Calculated properties

DFT-PBEsol predicts that MoIrCo2 [Amm2] has a net magnetization of 0.17 μB per atom.

DFT (LDA) predicts that MgNbCo₂ [Fm-3m] has a formation energy of -0.10 eV/atom.

LAK predicts that VSnO₄ [Cmmm] (1 + 1 superlattice) has a maximum local spin moment of 1.030 Bohr magnetons.

DFT-PBEsol predicts that Nb₂GaC [R3m] has a formation energy of -0.62 eV/atom.

DFT (LDA) predicts that Pt₂CoNi₂Al₃ [R3m] (remark: doubtful: it includes the strain energy of another functional's geometry) has a formation energy of -0.64 eV/atom.

DFT (r2SCAN) predicts that Cu2C2N2SeS [Pm] (3 + 3 superlattice) has a formation energy of 0.17 eV/atom.

DFT (LDA) predicts that WAs [Pnma] has a DOS within ~0.4 eV of EF of 0.534 states/eV per atom.

DFT (r2SCAN) predicts that In2SbAs [Cm] has a formation energy of -0.29 eV/atom.

BLYP predicts that Ni₅CuSb₂ [R-3m] (remark: doubtful: it includes the strain energy of another functional's geometry) has a formation energy of 0.09 eV/atom.

DFT-PBEsol gives HfZrCdC [Amm2] (1 + 1 superlattice) a DOS within ~0.4 eV of EF of 0.415 states/eV per atom.

SevenNet-0 (machine-learned potential) predicts that SrMgPd₂Si₂ [P-3m1] has a formation energy of -0.65 eV/atom.

DFT-PBEsol predicts that Ca₆SnGeO₂ [Pmma] (2 + 2 superlattice) has a formation energy of -1.65 eV/atom.

DFT-PBEsol gives HfZrGe₄ [Amm2] (1 + 1 superlattice) a formation energy of -0.64 eV/atom.

PBEsol+SOC gives Sr₂Ag₂Pd₂ZnGe₃ [P-4m2] (1 + 1 superlattice) a DOS within ~0.4 eV of EF of 0.446 states/eV per atom.

DFT (r2SCAN) predicts that SnSe₂ [I-42d] has a crystal density of 4.723 g cm⁻³, a mean nearest-neighbor separation of 2.548 Å, a lattice parameter a of 6.083 Å, a c-axis length of 10.52 Å and a mean bond length at the Sn site for 4-fold coordination of 2.548 Å. When SnSe2 (trigonal, P-3m1) is measured, the density is 6.01 g/cm³.

DFT (LDA) gives Ti₄NiPt [P4/mmm] (1 + 1 superlattice) a calculated bandgap of 0.00 eV.

EV93 gives wurtzite ZnO a calculated bandgap of 1.20 eV. Measurements on it find a band gap of 3.2 eV (bulk).

hybrid DFT (HSE06) gives NaSrZnBi [F-43m] a harmonic average of the effective mass of holes over crystal directions of 0.202 m0.

DFT-PBEsol gives CeAgOS [P4/nmm] a formation energy of -1.93 eV/atom.

TPSS gives Y₃PSbAs [P4/mmm] (1 + 1 superlattice) a calculated bandgap of 0.00 eV.

PET-MAD-S 1.6 (machine-learned potential) predicts that AgCu6In [P-6m2] has a Hill-averaged shear modulus GH of 30.97 GPa, a Young's modulus (Voigt–Reuss–Hill average) of 85.35 GPa, a second-order elastic constant C11 of 147.5 GPa, a second-order elastic constant C12 of 113.6 GPa, a second-order elastic constant C13 of 80.72 GPa and a second-order elastic constant C33 of 206.1 GPa.

rev-vdW-DF2 gives a 2D sheet of PbAt₂ an ionisation energy of 6.11 eV.

hybrid DFT (HSE06) predicts that Ag₂ZnCdInGa [Pm] (1 + 1 superlattice) has a DOS within ~0.4 eV of EF of 0.246 states/eV per atom.

PET-MAD-S 1.6 (machine-learned potential) gives B2 RhAl [Pm-3m] a cell volume per atom of 13.2 Å3/atom.